Formula & Space group & Case & Theory & Result \\
\hline
AlPd2Ta & No. 123 & (001) biaxial strain, ε = +1% & LDA & density of states N(E) averaged over approximately E_F ± 0.2 eV 0.605 states/eV per atom; ⟨v_F⟩ 5.368 10⁵ m/s; elastic strain energy 1.660 meV atom⁻¹; avg. in-plane stress (+ = tension) 1.988 GPa \\
AlZnIr2 & No. 123 & - & LDA & density of states N(E) averaged over approximately E_F ± 0.2 eV 0.213 states/eV per atom \\